Calculated properties

With r²SCAN, we obtain for the (110) surface of Zr3Te in I-4 a surface energy of 1.31 J/m2.